PBE0 predicts that Si_{Hf}–La_{Hf} in ferroelectric orthorhombic HfO2 has a binding energy Eb for (La_{Hf}-Si_{Hf})[0] formed from La_{Hf}[-] + Si_{Hf}[+] (> 0 is attractive) of 0.85 eV and a binding energy Eb for (La_{Hf}-Si_{Hf})[-] formed from La_{Hf}[-] + Si_{Hf}[0] (> 0 is attractive) of 0.72 eV.